First-principles data

hexagonal indium nitride (10-10)/cubic thorium dioxide (111) interface by r2SCAN+rVV10 → W_sep 1.18 J/m², minimum interfacial distance 2.21 Å, interface dipole 0.813 eV
P4/nmm PbBrF(001) on F-43m SiC(110) by r2SCAN+rVV10 → W_sep 0.315 J/m², minimum interfacial distance 2.63 Å, interface dipole -0.685 eV
rutile-type iridium oxide (100)/tetragonal copper dialuminide (211) interface by r2SCAN+rVV10 → W_sep 4.41 J/m², minimum interfacial distance 1.75 Å, contact potential across the interface 1.89 eV
cubic argon(111)/trigonal silicon nitride (10-10) interface by r2SCAN+rVV10 → W_sep 0.212 J/m², minimum interfacial distance 2.62 Å, interface dipole -0.818 eV
Pmmn Ag3Sn(100) on P63mc AlN(10-10) by r2SCAN+rVV10 (remark: this method failed a lab check: work of separation) → W_sep 1.58 J/m²
tetragonal tin(101)/cubic beryllium sulfide (111)B interface, coincidence cell 2 by r2SCAN+rVV10 (remark: this method failed a lab check: work of separation) → W_sep 0.601 J/m²
F-43m AlAs(110) on Fm-3m Ba2MgWO6(110) by r2SCAN+rVV10 → W_sep 0.967 J/m², minimum interfacial distance 1.80 Å, interface dipole 1.60 eV
hexagonal tantalum diboride (10-11)/cubic zinc sulfide (110) interface by r2SCAN+rVV10 (remark: this method failed a lab check: work of separation) → W_sep 0.903 J/m²
Fm-3m LiI(110) on R3m CsGeI3(11-20) by r2SCAN+rVV10 → W_sep 0.227 J/m², minimum interfacial distance 2.97 Å, interface dipole 0.223 eV
face-centered cubic aluminum(111)/rhombohedral indium fluoride (01-12) interface, coincidence cell 2 by r2SCAN+rVV10 (remark: this method failed a lab check: work of separation) → W_sep 1.51 J/m²
orthorhombic magnesium silicon nitride (010)/pyroxene-type BiGaO3(001) interface by r2SCAN+rVV10 → W_sep 2.32 J/m², minimum interfacial distance 1.70 Å, interface dipole -0.266 eV
bct indium(101)/cubic gallium antimonide (111)B interface, coincidence cell 2 by r2SCAN+rVV10 (remark: this method failed a lab check: work of separation) → W_sep 0.995 J/m²
cubic barium zirconate (100)/cubic platinum diphosphide (100) interface by r2SCAN+rVV10 → W_sep 1.19 J/m², minimum interfacial distance 1.65 Å, interface dipole -2.02 eV
rhodium(001) coating on Ca-ended calcium zirconate (010) (orthorhombic perovskite structure) by r2SCAN+rVV10 (remark: this method failed a lab check: a work of adhesion's change between two substrates) → W_sep 1.38 J/m², work of adhesion W_ad (at most 2γ_metal) 1.38 J/m², Young–Dupré contact angle 124 degrees
cubic xenon(110)/bixbyite lutetium oxide (110) interface by r2SCAN+rVV10 → W_sep 0.201 J/m², minimum interfacial distance 3.33 Å, interface dipole -0.296 eV
trigonal titanium ditelluride (0001)/cubic lithium sulfide (110) interface by r2SCAN+rVV10 (remark: this method failed a lab check: work of separation) → W_sep 0.270 J/m²
Fm-3m Cu(110) on P3121 GeO2(10-11) by r2SCAN+rVV10 (remark: this method failed a lab check: work of separation) → W_sep 1.64 J/m²
cubic silver chloride (110)/monoclinic alumina(100) interface by r2SCAN+rVV10 → W_sep 0.552 J/m², minimum interfacial distance 2.53 Å, interface dipole 0.559 eV
hexagonal zirconium(0001)/hexagonal copper(II) sulfide (0001) interface by r2SCAN+rVV10 → W_sep 4.59 J/m², minimum interfacial distance 2.38 Å, contact potential across the interface 0.632 eV
Cmcm CaSO4(010) on P21/c LaVO4(001) by r2SCAN+rVV10 → W_sep 0.819 J/m², minimum interfacial distance 2.31 Å, interface dipole -0.271 eV
cubic YMg(100)/orthorhombic titanium monosilicide (110) interface by r2SCAN+rVV10 → W_sep 2.65 J/m², minimum interfacial distance 2.74 Å, contact potential across the interface -1.06 eV
trigonal Ti3O(0001)/trigonal magnesium antimonide (10-11) interface, coincidence cell 2 by r2SCAN+rVV10 (remark: this method failed a lab check: work of separation) → W_sep 2.13 J/m²
cubic lithium telluride (110)/B2 thallium chloride (110) interface by r2SCAN+rVV10 → W_sep 0.485 J/m², minimum interfacial distance 2.35 Å, interface dipole 0.964 eV
rhenium(0001) coating on C-ended molybdenum monocarbide (0001) (tungsten carbide structure) by r2SCAN+rVV10 → W_sep 7.05 J/m², work of adhesion W_ad (at most 2γ_metal) 6.41 J/m², Young–Dupré contact angle 0 degrees, interface distance d_int 1.46 Å